SrMgIn2Al [I-4m2] / r2SCAN / per-atom electron population of the occupied In(5s) states 1.2 / band center ε_5s − EF of occupied In states -6.13 eV / per-atom electron population of the occupied In(5p) states 2.9 / band center ε_5p − EF of occupied In states -2.35 eV / per-atom electron population of the occupied Al(3p) states 2.4 / band center ε_3p − EF of occupied Al states -3.01 eV
Ca2Ta2O7 [Cmcm] / r2SCAN shifted to the HSE06 gap / photon energy at which the direct absorption coefficient reaches 1 μm⁻¹ 5.17 eV / calculated absorption onset relative to the band gap 0.74 eV / photon energy at which the direct absorption coefficient reaches 10 μm⁻¹ 5.54 eV / direct contribution to the absorption coefficient at 589 nm 0.00 per μm / maximum theoretical PV efficiency for a 0.5-micrometer-thick absorber (direct absorption only) 0.0 %
Cs2KMnCl6 [I4/mmm] / r2SCAN+U+rVV10 / paramagnetic Curie–Weiss temperature 5.4 K
MgB12C2 [C2/c] / r2SCAN with spin–orbit coupling / r2SCAN+SOC band gap 2.67 eV
Mg2TaAlB8 [P6/mmm] / r2SCAN / G-modulus 159 GPa / modulus of elasticity in tension 375 GPa / Poisson ratio 0.18 / density ρ 5.20 g/cm³ / bulk modulus of elasticity 189 GPa / universal elastic anisotropy (AU) 1.9
Ba5InSi2 [I4/mcm] / r2SCAN / B0 23 GPa
Ba3Mn2TiO9 [P63/mmc] / r2SCAN+U / formation energy per atom -2.84 eV atom⁻¹
Ba3SrPd [Pmn2_1] / r2SCAN+rVV10 (remark: metallic, and in good metals electrons carry most of the heat) / Pugh's ratio B/G 1.94 / longitudinal elastic wave velocity (vl) 2.39 km/s / transverse acoustic velocity 1.32 km/s / average sound velocity 1.48 km/s / Debye temperature 118 K / minimal lattice thermal conductivity (k_min) 0.20 W m-1 K-1
Sc2Au4Zn3 [C2/m] / r2SCAN / ρλ product along the least favorable axis 17.3 ×10⁻¹⁶ Ω m²
Ni2O(SO4) [C2/m] / r2SCAN+U / G-modulus 35.8 GPa / modulus of elasticity in tension 93.0 GPa / Poisson ratio 0.30 / density ρ 3.93 g/cm³ / bulk modulus of elasticity 61.1 GPa / universal elastic anisotropy (AU) 2.9
Cs2GaNpBr6 [C2/m] / r2SCAN+U / depth of the other spin channel's band edge below the valence band maximum 0.64 eV / energy separation between the spin-up and spin-down conduction band minima 0.69 eV
Zr2CoIrBi2 [Pm] / r2SCAN / mh* along b 0.54 m₀ / hole band mass in a direction inclined at 2° to [100] 0.66 m₀ / hole eff. mass (2° from ab-plane normal) 3.2 m₀
Ca3ZnSn2 [Pnma] / r2SCAN / magnetic moment 0.04 μB/atom
Ti6As2O [C2/m] / r2SCAN / calculated band gap Eg 0.00 eV
NaAg2AsO4 [I-42m] / HSE06 / calculated band gap Eg 2.23 eV
inverse perovskite Ba3SiO / r2SCAN+rVV10 / electron mass parallel to the b-axis 0.26 m₀ / a-axis electron effective mass 0.61 m₀ / electron effective mass along c 1.1 m₀
CeCuGe2 [Cmcm] / r2SCAN / electronic density of states at the Fermi level N(EF) 0.42 per eV per atom
ZrPt5Ga [P4/mmm] / r2SCAN / L* 82 / CIELAB a* 0.00 / yellowness (b*) -3 / CIELAB chroma 3
C14H14S2 [P21] / r2SCAN+rVV10 / formation energy per atom -0.03 eV atom⁻¹
Ba5InTe6 [C2/m] / r2SCAN+rVV10 / shortest In–Te distance 3.31 Å / shortest Ba–Te distance 3.45 Å
In(IO3)2(OH)·H2O [P-1] / r2SCAN+rVV10 / electron mass 12° off the c-axis 0.61 m₀ / electron effective mass at 23° from [110] 1.4 m₀ / electron effective mass at 7° from [1−10] 7.9 m₀
Sr3Au2Ga4 [C2/m] / r2SCAN / ε2 at 0.5 eV excluding the intraband (Drude) term 63 / ε2 at 0.75 eV excluding the intraband (Drude) term 32 / ε2 at 1 eV excluding the intraband (Drude) term 25 / ε2 at 1.25 eV excluding the intraband (Drude) term 17 / ε2 at 1.5 eV excluding the intraband (Drude) term 21 / ε2 at 2 eV excluding the intraband (Drude) term 12
Rb2GeOSeS [C2/m] / r2SCAN+rVV10 / energy separation ΔE to the next valence band 0.00 eV
Sc4PdCu2Al [R-3m] / r2SCAN / L* 73 / CIELAB a* 1 / yellowness (b*) 3 / CIELAB chroma 3
Ti2TaZn [P4/mmm] / r2SCAN / Re(ε) at 633 nm 1.7 / imaginary part of the dielectric constant at a wavelength of 633 nm 21
CdB5O7F3 [Cmc2_1] / r2SCAN / effective mass of holes in the c direction 2.9 m₀ / hole effective mass along a 6.5 m₀ / mh* along b 8.2 m₀
SnGe3Br8 [R-3m] / HSE06 / calculated band gap Eg 2.64 eV
HfMo7 [Im-3m] / r2SCAN / L* 83 / CIELAB a* 0.00 / yellowness (b*) 2 / CIELAB chroma 2
Hf2Zr2O [P4/mmm] / r2SCAN / average volume per atom 18.5 Å³/atom
CaLaAuSn [F-43m] / r2SCAN / ε2 at 3 eV excluding the intraband (Drude) term 7.5 / ε2 at 5 eV excluding the intraband (Drude) term 5.9
Tl2CdFeCl6 [P4mm] / r2SCAN+U+rVV10 shifted to the HSE06 gap / ordinary refractive index at 589 nm 2.06 / c-axis refractive index at 589 nm 2.08
Ba3SrOs2O9 [P-3m1] / r2SCAN / calculated band gap Eg 1.17 eV